Task: estimate the r2SCAN meta-GGA result for La2SrTe4 (space group #122).
Answer: lattice thermal conductivity along a at 300 K by the Boltzmann equation in r2SCAN 1.02 W/(m K), lattice thermal conductivity along b at 300 K by the Boltzmann equation in r2SCAN 1.02 W/(m K), lattice thermal conductivity along c at 300 K by the Boltzmann equation in r2SCAN 1.05 W/(m K), free path beyond which half of the heat is carried at 300 K by the Boltzmann equation in r2SCAN 8.2 nm, mean lattice thermal conductivity with one isotope of each element at 300 K by the Boltzmann equation in r2SCAN 1.04 W/(m K) and share of the heat-carrying phonons' scattering that is by four-phonon collisions in r2SCAN at 300 K 9.54 %

Q: What does r2SCAN meta-GGA give for ZrOSe (space group #198)?
A: The lattice thermal conductivity along a at 300 K by the Boltzmann equation in r2SCAN is 8.09 W/(m K), the lattice thermal conductivity along b at 300 K by the Boltzmann equation in r2SCAN is 8.09 W/(m K), the lattice thermal conductivity along c at 300 K by the Boltzmann equation in r2SCAN is 8.09 W/(m K), the free path beyond which half of the heat is carried at 300 K by the Boltzmann equation in r2SCAN is 49.2 nm, the mean lattice thermal conductivity with one isotope of each element at 300 K by the Boltzmann equation in r2SCAN is 8.38 W/(m K) and the share of the heat-carrying phonons' scattering that is by four-phonon collisions at 300 K by the Boltzmann equation in r2SCAN is 2.6 %.

Q: What does r2SCAN+D4 give for SiSe (space group Cmc21)?
A: The lattice thermal conductivity along a at 300 K by the Boltzmann equation in r2SCAN is 15.09 W/(m K), the lattice thermal conductivity along b at 300 K by the Boltzmann equation in r2SCAN is 1.14 W/(m K), the lattice thermal conductivity along c at 300 K by the Boltzmann equation in r2SCAN is 13.92 W/(m K), the share of the heat-carrying phonons' scattering that is by four-phonon collisions at 300 K by the Boltzmann equation in r2SCAN is 16.5 %, the free path beyond which half of the heat is carried at 300 K by the Boltzmann equation in r2SCAN is 21.9 nm and the mean lattice thermal conductivity with one isotope of each element at 300 K by the Boltzmann equation in r2SCAN is 10.41 W/(m K).

Task: estimate the r2SCAN+rVV10 result for stannite CdCu2SiTe4 (space group #121).
Answer: lattice thermal conductivity along a at 300 K by the Boltzmann equation in r2SCAN 5.43 W/(m K), lattice thermal conductivity along b at 300 K by the Boltzmann equation in r2SCAN 5.43 W/(m K), lattice thermal conductivity along c at 300 K by the Boltzmann equation in r2SCAN 4.28 W/(m K), free path beyond which half of the heat is carried at 300 K by the Boltzmann equation in r2SCAN 121.6 nm, mean lattice thermal conductivity with one isotope of each element at 300 K by the Boltzmann equation in r2SCAN 5.12 W/(m K) and share of the heat-carrying phonons' scattering that is by four-phonon collisions in r2SCAN with dispersion forces at 300 K 17.3 %

Q: What does r2SCAN meta-GGA give for Al2SbP (space group R3m)?
A: The lattice thermal conductivity along a at 300 K by the Boltzmann equation in r2SCAN is 42.02 W/(m K), the lattice thermal conductivity along b at 300 K by the Boltzmann equation in r2SCAN is 42.02 W/(m K), the lattice thermal conductivity along c at 300 K by the Boltzmann equation in r2SCAN is 29.57 W/(m K), the free path beyond which half of the heat is carried at 300 K by the Boltzmann equation in r2SCAN is 166.3 nm, the mean lattice thermal conductivity with one isotope of each element at 300 K by the Boltzmann equation in r2SCAN is 38.80 W/(m K) and the share of the heat-carrying phonons' scattering that is by four-phonon collisions at 300 K by the Boltzmann equation in r2SCAN is 12.2 %.

Q: What does r2SCAN meta-GGA give for ZnMg2S3 (space group #9)?
A: The lattice thermal conductivity along a at 300 K by the Boltzmann equation in r2SCAN is 13.51 W/(m K), the lattice thermal conductivity along b at 300 K by the Boltzmann equation in r2SCAN is 11.64 W/(m K), the lattice thermal conductivity along c at 300 K by the Boltzmann equation in r2SCAN is 13.68 W/(m K), the free path beyond which half of the heat is carried at 300 K by the Boltzmann equation in r2SCAN is 112.6 nm, the mean lattice thermal conductivity with one isotope of each element at 300 K by the Boltzmann equation in r2SCAN is 13.29 W/(m K) and the share of the heat-carrying phonons' scattering that is by four-phonon collisions at 300 K by the Boltzmann equation in r2SCAN is 8.0 %.

Q: What does r2SCAN+rVV10 give for CuZn2GaS4 (space group I-42m)?
A: The lattice thermal conductivity along a at 300 K by the Boltzmann equation in r2SCAN is 17.24 W/(m K), the lattice thermal conductivity along b at 300 K by the Boltzmann equation in r2SCAN is 17.24 W/(m K), the lattice thermal conductivity along c at 300 K by the Boltzmann equation in r2SCAN is 18.31 W/(m K), the free path beyond which half of the heat is carried at 300 K by the Boltzmann equation in r2SCAN is 300.9 nm, the mean lattice thermal conductivity with one isotope of each element at 300 K by the Boltzmann equation in r2SCAN is 17.93 W/(m K) and the share of the heat-carrying phonons' scattering that is by four-phonon collisions at 300 K by the Boltzmann equation in r2SCAN is 15.5 %.

Task: estimate the r2SCAN meta-GGA result for KGe3As3 (space group #62).
Answer: lattice thermal conductivity along a at 300 K by the Boltzmann equation in r2SCAN 0.88 W/(m K), lattice thermal conductivity along b at 300 K by the Boltzmann equation in r2SCAN 5.09 W/(m K), lattice thermal conductivity along c at 300 K by the Boltzmann equation in r2SCAN 0.49 W/(m K), free path beyond which half of the heat is carried at 300 K by the Boltzmann equation in r2SCAN 23.3 nm, mean lattice thermal conductivity with one isotope of each element at 300 K by the Boltzmann equation in r2SCAN 2.23 W/(m K) and share of the heat-carrying phonons' scattering that is by four-phonon collisions at 300 K by the Boltzmann equation in r2SCAN 10.8 %

Task: estimate the r2SCAN meta-GGA result for Zn2MgO3 (space group #36).
Answer: lattice thermal conductivity along a at 300 K by the Boltzmann equation in r2SCAN 23.73 W/(m K), lattice thermal conductivity along b at 300 K by the Boltzmann equation in r2SCAN 24.68 W/(m K), lattice thermal conductivity along c at 300 K by the Boltzmann equation in r2SCAN 29.59 W/(m K), free path beyond which half of the heat is carried at 300 K by the Boltzmann equation in r2SCAN 127.7 nm, mean lattice thermal conductivity with one isotope of each element at 300 K by the Boltzmann equation in r2SCAN 27.64 W/(m K) and share of the heat-carrying phonons' scattering that is by four-phonon collisions at 300 K by the Boltzmann equation in r2SCAN 7.1 %

Q: What does r2SCAN meta-GGA give for MnScO3 (space group P21/c) (remark: without scattering by spins)?
A: The lattice thermal conductivity along a at 300 K by the Boltzmann equation in r2SCAN is 3.24 W/(m K), the lattice thermal conductivity along b at 300 K by the Boltzmann equation in r2SCAN is 3.61 W/(m K), the lattice thermal conductivity along c at 300 K by the Boltzmann equation in r2SCAN is 3.00 W/(m K), the mean lattice thermal conductivity with one isotope of each element at 300 K by the Boltzmann equation in r2SCAN is 3.16 W/(m K) and the lattice thermal conductivity in its best direction at 300 K by the Boltzmann equation in r2SCAN is 3.61 W/(m K).

Q: What does r2SCAN+rVV10 give for Ca3SbBO3 (space group #194)?
A: The lattice thermal conductivity along a at 300 K by the Boltzmann equation in r2SCAN is 2.87 W/(m K), the lattice thermal conductivity along b at 300 K by the Boltzmann equation in r2SCAN is 2.87 W/(m K), the lattice thermal conductivity along c at 300 K by the Boltzmann equation in r2SCAN is 3.66 W/(m K), the free path beyond which half of the heat is carried at 300 K by the Boltzmann equation in r2SCAN is 22.1 nm, the mean lattice thermal conductivity with one isotope of each element at 300 K by the Boltzmann equation in r2SCAN is 3.18 W/(m K) and the share of the heat-carrying phonons' scattering that is by four-phonon collisions at 300 K by the Boltzmann equation in r2SCAN is 8.9 %.

Task: estimate the r2SCAN meta-GGA result for YPb2SbO6 (space group #15).
Answer: lattice thermal conductivity along a at 300 K by the Boltzmann equation in r2SCAN 1.41 W/(m K), lattice thermal conductivity along b at 300 K by the Boltzmann equation in r2SCAN 1.26 W/(m K), lattice thermal conductivity along c at 300 K by the Boltzmann equation in r2SCAN 1.53 W/(m K), free path beyond which half of the heat is carried at 300 K by the Boltzmann equation in r2SCAN 10.5 nm, mean lattice thermal conductivity with one isotope of each element at 300 K by the Boltzmann equation in r2SCAN 1.41 W/(m K) and share of the heat-carrying phonons' scattering that is by four-phonon collisions at 300 K by the Boltzmann equation in r2SCAN 14.3 %

Task: estimate the r2SCAN+rVV10 result for LaGaSe2 (space group Pm).
Answer: lattice thermal conductivity along a at 300 K by the Boltzmann equation in r2SCAN 3.47 W/(m K), lattice thermal conductivity along b at 300 K by the Boltzmann equation in r2SCAN 3.42 W/(m K), lattice thermal conductivity along c at 300 K by the Boltzmann equation in r2SCAN 3.96 W/(m K), free path beyond which half of the heat is carried at 300 K by the Boltzmann equation in r2SCAN 27.9 nm, mean lattice thermal conductivity with one isotope of each element at 300 K by the Boltzmann equation in r2SCAN 3.60 W/(m K) and share of the heat-carrying phonons' scattering that is by four-phonon collisions at 300 K by the Boltzmann equation in r2SCAN 5.8 %

Task: estimate the r2SCAN meta-GGA result for VZn2N3 (space group #36).
Answer: lattice thermal conductivity along a at 300 K by the Boltzmann equation in r2SCAN 27.16 W/(m K), lattice thermal conductivity along b at 300 K by the Boltzmann equation in r2SCAN 27.00 W/(m K), lattice thermal conductivity along c at 300 K by the Boltzmann equation in r2SCAN 28.63 W/(m K), free path beyond which half of the heat is carried at 300 K by the Boltzmann equation in r2SCAN 290.3 nm, mean lattice thermal conductivity with one isotope of each element at 300 K by the Boltzmann equation in r2SCAN 28.58 W/(m K) and share of the heat-carrying phonons' scattering that is by four-phonon collisions at 300 K by the Boltzmann equation in r2SCAN 6.1 %

Task: estimate the r2SCAN meta-GGA result for CdAlSbTe (space group R3m).
Answer: lattice thermal conductivity along a at 300 K by the Boltzmann equation in r2SCAN 9.76 W/(m K), lattice thermal conductivity along b at 300 K by the Boltzmann equation in r2SCAN 9.76 W/(m K), lattice thermal conductivity along c at 300 K by the Boltzmann equation in r2SCAN 7.01 W/(m K), free path beyond which half of the heat is carried at 300 K by the Boltzmann equation in r2SCAN 60.0 nm, mean lattice thermal conductivity with one isotope of each element at 300 K by the Boltzmann equation in r2SCAN 9.03 W/(m K) and share of the heat-carrying phonons' scattering that is by four-phonon collisions at 300 K by the Boltzmann equation in r2SCAN 20.0 %

Q: What does r2SCAN meta-GGA give for CrSc3O6 (space group #148) (remark: without scattering by spins)?
A: The lattice thermal conductivity along a at 300 K by the Boltzmann equation in r2SCAN is 19.52 W/(m K), the lattice thermal conductivity along b at 300 K by the Boltzmann equation in r2SCAN is 19.52 W/(m K), the lattice thermal conductivity along c at 300 K by the Boltzmann equation in r2SCAN is 17.34 W/(m K), the mean lattice thermal conductivity with one isotope of each element at 300 K by the Boltzmann equation in r2SCAN is 18.82 W/(m K) and the lattice thermal conductivity in its best direction at 300 K by the Boltzmann equation in r2SCAN is 19.52 W/(m K).